Calculated properties

With a mean-field microkinetic model on rev-vdW-DF2 (worse than guessing on published processes), we obtain for iridium thermal ALD on Ir(111) with [Ir(η⁵-C5H4Me)(η⁴-1,3-C6H8)] as the metal source and NH3 as the counter-reactant (doses: 10 Pa for 2 s then 100 Pa for 10 s, with 5 s purges, chd: 1,3-cyclohexadiene) (remark: this model missed its lab check; the model has no sink for the precursor's carbon, so any that stays limits growth; no sign that the precursor is stable; rests on which adsorbates are assumed to crowd each other; the precursor may go on decomposing, so the real window may end far lower; the film may be impure) an upper temperature limit of the ALD window (scanned from 50 to 400 °C) of 400 °C.

Calculations on one Au atom on free-standing graphene with a six-atom hole (one ring) whose 6 rim atoms each carry one F with r2SCAN+rVV10 (remark: this method missed its lab check; a lower state that displaces an atom of the sheet isn't counted) yield an E_ads at the most favorable site, referenced to the isolated atom, positive for binding of 0.58 eV, an E_f at the lowest-energy site (μ_Au = bulk Au) of 3.24 eV and an energy of the most strongly bound site measured from the adatom state on the pristine sheet of -0.07 eV.

With PBEsol ΔSCF on r2SCAN+rVV10 geometries, we obtain for a C atom (bonded to 3 H and C; C-C 1.52 Å; one of 2 alike) of intact adsorbed Hf(NEtMe)4 on SiO2 (amorphous, 4.1 surface OH per nm²) (at a coverage of 0.69/nm²) (remark: its lab check passed, but had no case like this; one small patch, and a learned potential made the glass; the surface is metastable, as it has a lower form; at best metastable, as a reacted form is lower) an E_B(C 1s) (adsorbate-free surface E_vac = 0, calibrated to one experimental line) of 289.77 eV.

Calculations on the etch step (*Ge)(*Si)(*SiCl)SiCl + HCl(g) → (*Ge)(*Si)SiCl2 + *SiHCl (HCl breaking the Si-Si dimer bond; Ge in place of one of the site's Si neighbours) on Si(100) 2×1 with both atoms of every dimer bearing one Cl (1.18 nm² surface cell) with r2SCAN+rVV10 (remark: this method missed its lab check on barriers; a lower path may exist) yield a ΔE‡ relative to the adsorbed state of 1.68 eV, an apparent activation barrier relative to the separated reactants of 1.53 eV, a reverse reaction barrier of 1.65 eV and a maximum energy climb along the reaction path, from any state to a later one of 1.68 eV.

Calculations on the aqueous cleavage of the Si-O bond of Si(OSiH3)2F-OSiH3 (a cluster model of SiO2) by H3PO4 with H3O⁺ (3 further explicit waters, etchant at 1 mol/L, its parts already together, associative path) with ωB97M-V/SMD//B3LYP-D4 (remark: this method missed its lab check) yield a Gibbs free energy barrier at 25 °C (largest rise from the reactants or any preceding minimum) of 60.8 kJ mol⁻¹ and a log10 of the reaction rate per bond in 1/s from the Eyring equation at 25 °C with the preassociated etchant complex at 1 M of 2.1.

With rev-vdW-DF2, we obtain for an ordered monolayer of the phosphonic acid C6H7O3P (R-PO(OH)2 → RPO3* + H2, R = phenyl) on clean Cu(100) single-crystal surface (coverage 5.26 molecules nm⁻², 2 per surface cell) (remark: this kind of calculation missed its lab check; such changes were mostly too negative) a ΔΦ of -0.11 eV.

With PBE0-D3(BJ)//ωB97X-D3(BJ), we obtain for the gas-phase dissociation SeHI → SeH + I (remark: not checked against measurements) a bond dissociation energy at 0 K of 1.79 eV.

Calculations on the etch step (*Ge)3GeCl + Cl(g) → (*Ge)2GeCl2 + *Ge• (Cl• breaking the Ge-Ge back bond) on Ge(111):Cl with one Cl per top Ge (1.25 nm² surface cell) with r2SCAN+rVV10 (remark: its electronic state is in doubt; other bonds change too; without the halogen atom's spin-orbit coupling) yield a zero-point energy correction to the reaction energy, from separated reactants to product of -0.03 eV.

With optB88-vdW//rev-vdW-DF2, we obtain for Rh(111) with adsorbed RhH (remark: the same calculation in rev-vdW-DF2 missed its lab check) a formation energy using bulk rhodium and the gas-phase H2 molecule as references of 0.95 eV.

With LAK on r2SCAN geometries, we obtain for an O atom (bonded to 3 In; 2.72 Å from the defect) at an O vacancy (charge 0; the missing O was bonded to 3 In and 1 Zn; nearest metals In at 1.7 Å, Zn at 1.8 Å, In at 2.2 Å, In at 3.0 Å and In at 3.3 Å) in amorphous indium zinc oxide with an atomic In:Zn ratio of 2:1 (remark: such values missed their lab check; a learned potential made the glass; it may ionize in a larger cell) a ¹⁷O QCC (C_Q) of 3.03 MHz.

Calculations on substitutional Be on the Ga site at the As-core 90° Shockley partial in GaAs (F-43m, no. 216) (Burgers vector 1/6⟨112⟩, line along ⟨110⟩, glide plane (111), core structure: glide set, with the double-period reconstruction, one defect per 16.0 Å of line) with r²SCAN (remark: this method missed its lab check in Si; includes the potential of a charged line, which depends on the cell) yield a segregation energy to the dislocation for charge state -1, sign chosen so that positive means attraction of 0.39 eV.

Calculations on an O atom (bonded to 1 In and 2 Ga; 1.68 Å from the defect) at interstitial H (charge +1; as a hydroxyl; nearest metals Ga at 2.4 Å, Ga at 2.5 Å, In at 2.7 Å, Ga at 2.8 Å and In at 3.5 Å) in amorphous InGaZnO4 of low density (5.53 g/cm³) with HSE06 on r2SCAN geometries (remark: such values missed their lab check; a learned potential made the glass) yield a ¹⁷O QCC (C_Q) of -3.40 MHz.

With r2SCAN+rVV10 on rev-vdW-DF2 geometries, we obtain for an ordered monolayer of the amine C4H11N (R-NH2 → RNH2*, R = butyl) on clean Mo(110) single-crystal surface (remark: not checked against measurements; a small difference, which magnifies errors) a grafting energy per additional molecule between grafting densities of 3.58 and 4.09 nm⁻² (negative = favourable) of -0.6 eV and a grafting energy per additional molecule between grafting densities of 4.09 and 4.77 nm⁻² (negative = favourable) of -1.3 eV.

With CCSD(T)//ωB97X-D3(BJ), we obtain for the dissociation of Ge(O)H into GeO and H in the gas phase (remark: not checked against measurements) a bond dissociation energy at 0 K of 0.57 eV.

With r2SCAN+rVV10, we obtain for t-phase Hf0.5Zr0.5O2 (space group P42/nmc) with 18.8 cation% Ge (σ = 0, single SQS configuration, Hf13Zr13Ge6O64) (remark: the tetragonal cell is distorted, and is tetragonal only on average) an ECN of O of 2.7 and an average bond distance of O to its bonded neighbors of 2.040 Å.

Calculations on one He atom in amorphous Al3O3N (at one cell's lowest site, centred 2.18 Å from the nearest atom of the undisturbed glass, closest contact He to Al 2.20 Å, at rest) with r2SCAN+rVV10 (remark: a learned potential made the glass) yield a highest harmonic frequency from the guest-only partial Hessian of 440 cm^-1, a 2nd highest harmonic vibrational wavenumber of the guest in the rigid glass of 360 cm^-1 and a 3rd highest guest harmonic frequency in the frozen-host approximation of 200 cm^-1.

With PBEsol, we obtain for a 5-atom Pt cluster on monolayer MoS2 (unreacted with the surface) (remark: the same calculation in r2SCAN+rVV10 missed its lab check) an energy of the heaped or upright form less the flat-lying form of -1.16 eV.

Calculations on the first transition state in the aqueous cleavage of the Si-N bond of Si(NHSiH3)(OH)2-NHSiH3 (a cluster model of silicon nitride) by water (3 further explicit waters, in pure water, associative path; at this point: Si-O forms and 2 H transfers) with ωB97M-V/SMD//B3LYP-D4 yield a Si-N WBO (bond to leaving group) of 0.67, an IAO charge on the central Si atom of 1.77 e, an IAO charge on the leaving N of -1.16 e and a Wiberg index of the developing Si···O bond of 0.50.

With PBEsol, we obtain for polar orthorhombic (Pca21) Hf0.5Zr0.5O2 with Ti on 6.25% of the cation sites ((001) film at -3% biaxial strain, one quasi-random Hf15Zr15Ti2O64 cell, lowest unconstrained path found for polarization reversal in 32 formula units) (remark: not checked against measurements; the path passes a structure below both polar states) a barrier height for polarization switching of 25.8 meV per formula unit.

With optB88-vdW//rev-vdW-DF2, we obtain for the reaction Ru(C2H5)Cp(CO)2* → Ru(C2H4)Cp(CO)2* + H* on Ru(0001) (remark: the same calculation in rev-vdW-DF2 missed its lab check) a forward barrier E_a,fwd, referenced to the adsorbed reactant of 0.76 eV and a saddle-point energy with respect to the gaseous reactant of -1.88 eV.

With r2SCAN with HSE06 band edges, we obtain for B on O's site in tetragonal BaTiO3 (P4mm) (on the 1b site with 2 Ti neighbours at a mean 2.05 Å, in the growth that favours it most, with chemical potentials relative to the elements of -0.75 eV for B and -4.61 eV for O) (remark: the perfect host is probably unstable at 0 K; not checked against measurements) an energy of formation for net charge -1 with the electron chemical potential at the VBM of 7.69 eV and an energy of formation for net charge -3 with the electron chemical potential at the VBM of 14.17 eV.

With HSE06 ΔSCF on r2SCAN+rVV10 geometries, we obtain for a surface Hf atom (bonded to 6 O, and to O of the adsorbate; 1.3 Å below the adsorbate-free surface's top heavy atom; one of 2 alike) beside reacted HCOOH (split into CHO2 (on Hf) and H (on O)) on bare (-111) surface of monoclinic HfO2 (at a coverage of 0.76/nm²) (remark: its lab check passed, but had no case like this; its calibration, in a metal, may not carry over; other products may be lower; less sure for a transition metal in a compound) an E_B(Hf 4f7/2) (adsorbate-free surface E_vac = 0, calibrated to one experimental line) of 21.66 eV.

Calculations on an O vacancy near the interface of amorphous Al2O3 on amorphous SiO2 (5.4 Å into the amorphous Al2O3 from interface 2, at a site bonded to 2 Al) with r²SCAN (remark: one site in one model; a metastable level in HSE06; the same calculation in HSE06 missed its lab check) yield an ε(+1/0) − E_VBM, a-Al2O3 of 2.76 eV.

Calculations on AlMe2Cl adsorbed on bare diamond(100), with symmetric dimers (2×1) (coverage 0.99 per nm², intact) with r2SCAN+rVV10 (remark: this method missed its lab check; partly dissociated, with a bond stretched by over 18%; counts from the monomer, though the vapour can be largely dimers; at best metastable, as a reacted form is lower in r2SCAN+rVV10) yield an adsorption energy E_ads (negative = exothermic) of -1.73 eV.